non-crystalline SiO2 of normal mass density from a bond-switching simulation, one HF molecule by r2SCAN+rVV10 (remark: not checked against measurements; the glass is a bond-switching model) → median permeation activation energy E_P (5 cells, maximum along the most favorable pathway through the glass, measured from the free gas) -0.10 eV, median ZPE-corrected permeation barrier over 5 cells, from the free gas to the highest point of the easiest path through the amorphous network -0.02 eV, overall diffusion barrier along the optimal minimum-energy path (MEP) through the glass, referenced to the lowest-energy site (5-cell median) 0.45 eV, diffusion activation barrier E_D with zero-point vibrational energy (deepest well to the highest point on the easiest path through the amorphous matrix, median for 5 cells) 0.46 eV
antipolar Pbca ZrO2 (001) slab in vacuum (6 cation layers), planes indexed using lattice constants 10.1, 5.3, 5.1 Å, surface oxygen replaced by NH, 2 on each face of the 53 Å² cell by one-shot HSE06 on r2SCAN+rVV10 orbitals and geometries (remark: this method missed its lab check; sensitive to the arrangement of H; the k-mesh can miss a band edge) → bulk-referenced ionization potential (average of the two surfaces) 7.83 eV
CuAu-ordered Ga0.5Al0.5As, Br incorporated on the As sublattice, chemically ordered alloy, elemental reservoirs (Δμ_i = 0 for all species) by DFT-HSE06 (remark: not checked against measurements) → defect formation energy with E_F halfway between the VBM and CBM 1.28 eV, most stable charge state with the Fermi level at midgap 2 e, formation energy at the VBM for charge state +2 -0.57 eV, formation energy at the VBM for charge state 0 2.35 eV
LiF(100), ligand transfer F* + Hacac → acac* + HF, which hands acac to a top Li atom (originally bonded to 5 F), 1.18 nm² cell by RPBE//r2SCAN+rVV10 (remark: r2SCAN+rVV10 missed its lab check on barriers; a higher saddle may lie on the way; a lower path may exist; the barrier may be largely the molecule's release from another site; the saddle may be that of another motion) → forward activation barrier starting from the adsorbed reactant 1.62 eV, energy of the transition state relative to the isolated reactants 1.90 eV
monoclinic HfO2(001) after amination, with bridge-bonded NH2 at 3.8 nm⁻² and bridge-bonded OH at 3.8 nm⁻², F atom (bonded to Hf of the surface; accepting an H bond from N; one of 2 alike) of reacted ClF3 (split into ClF (with no bond to the surface) and 2 × F (on Hf)), adsorbate coverage of 0.95 per nm² by r2SCAN on r2SCAN+rVV10 geometries (remark: the surface is metastable, as it has a lower form; other products may be lower) → ground-state Bader charge of F -0.76 e, q_Bader(F) with the core hole (hole charge included) 0.00 e, adsorbate Bader electron gain in the core-hole state (overstates charge transfer) 0.22
AlAs:C (F-43m, N_C = 3.4×10²⁰ cm⁻³, 1.56% of As sites), periodic dopants in charge state q = 0, undoped lattice parameters from r2SCAN, w/o SOC by LAK on r2SCAN geometries (remark: not checked against measurements) → rms hole–impurity matrix element times supercell volume at momentum transfer 0.48 Å⁻¹, 0.13 eV from the band edge 7 eV Å³
layered hexagonal (held flat) GaN with Li on 2.08% of the cation sites and Si on 4.17% of the cation sites, stress-free, one quasi-random Ga45Si2LiN48 cell by HSE06 on r2SCAN+rVV10 geometries (remark: not checked against measurements) → E_VBM − E_VBM(wurtzite), aligned at the anions 0.13 eV, E_CBM − E_CBM(wurtzite), aligned at the anions -0.03 eV
alpha-Al2O3, Ni interstitial, charge +2, spin 1, about S6 symmetry, nucleus: Ni with 6 O at 1.97 Å and 2 Al at 2.24 Å, part of the defect and with the most spin by r2SCAN on HSE06 geometries (remark: not checked against measurements) → nickel-61 quadrupolar coupling constant C_Q 1.71 MHz
amorphous mixed oxide of indium, gallium and zinc in the atomic proportions 2:3:1, Ga atom (bonded to 5 O; 3.91 Å from the defect) (the lower in shift of 2 such) at an O vacancy holding two H (charge +2; as one H on metal and a hydroxyl; the missing O was bonded to 1 In and 2 Ga; nearest metals Ga at 1.9 Å, In at 2.1 Å, Ga at 2.5 Å, In at 3.1 Å and Ga at 3.5 Å) by DFT-r2SCAN (remark: not checked against measurements; a learned potential made the glass; without the cell's charged background, about 0.2 eV higher per unit of positive charge; with the core hole its sign may differ) → Ga 1s binding energy shift without final-state effects, relative to the Ga average in the defect-free film -0.26 eV, change in the atom's initial-state Ga 1s binding energy on introducing the defect 0.02 eV
SiC (P6_3mc, no. 186), N_Si at the C-core 30° Shockley partial in the basal plane, 4H polytype, Burgers vector 1/3⟨1-100⟩, line along ⟨11-20⟩, glide plane (0001), core structure: glide set, with its core atoms paired along the line, one defect per 12.3 Å of line by DFT-r2SCAN → distance between N and its closest neighboring atom at the core, charge 0 1.51 Å, Löwdin charge on N at the dislocation core in charge state 0 -0.11 e, m_Hirshfeld(N) at the dislocation core, q = 0 0.19 μB, distance from the dislocation core center to the most stable site, q = 0 2.2 Å, excess Voronoi volume, in the undecorated dislocation core, of the lowest-energy site for defect charge 0 -1.3 %
interstitial Ag in a-SiCN:H with 39 at.% H, q = +1 e, averaged over the simulation cells by RPA on r2SCAN's orbitals (remark: not checked against measurements; the glass is a bond-switching model; from 1 of 4 cells) → ΔE_m relative to r2SCAN for migration 10 Å from the lowest site 0.16 eV
cubic TiSrO3, Mn interstitial, μ_i = μ_i(pure element) for every species by rev-vdW-DF2 with HSE06 band edges (remark: a lower state may be missing; not checked against measurements) → defect formation energy with E_F halfway between the VBM and CBM 0.72 eV, most stable charge state with the Fermi level at midgap 3 e
AlMo3 (Pm-3n, no. 223), helium trapped by the molybdenum vacancy, He with 10 Mo and 4 Al neighbors by PBEsol on rescaled r2SCAN geometries (remark: not checked against measurements) → interstitial He–vacancy binding energy without zero-point correction (positive = attractive) 3.45 eV, E_b(He–vacancy) for interstitial He (positive = bound, incl. r²SCAN ZPE) 3.47 eV
reaction Ni(CH3CH(CH2)NC(CH3)NCH(CH3)CH3)(iPr-amd)* → Ni(iPr-amd)* + CH3CH(CH2)NC(CH3)NCH(CH3)CH3* on Ni/Si-terminated NiSi(010) (axes b < a < c), iPr-amd: N,N'-diisopropylacetamidinate by harmonic transition-state theory on optB88-vdW//rev-vdW-DF2 (remark: the same calculation in rev-vdW-DF2 missed its lab check on barriers; the surface itself rearranges; no saddle, as the path falls straight to the products) → log10(k_1/s⁻¹), forward step, T = 200 °C 11.9, log10(k_1/s⁻¹), forward step, T = 300 °C 12.0, log10(k_1/s⁻¹), forward step, T = 400 °C 12.0
amorphous mixed oxide of indium, gallium and zinc in the atomic proportions 2:1:2, Zn atom (bonded to 4 O at 1.99 to 2.09 Å), quenched structure 5, no defects by r2SCAN with semicore states (remark: such values missed their lab check; a learned potential made the glass) → ⁶⁷Zn quadrupolar coupling constant C_Q -11.9 MHz
gaseous Cu(dmae)2, name: bis(2-dimethylaminoethoxo)copper by B2GP-PLYP-D3(BJ)//ωB97X-D3(BJ) (remark: not checked against measurements; the double hybrid and the other functionals disagree; an electronic state is unsure) → vertical detachment energy of the rearranged negative ion 3.50 eV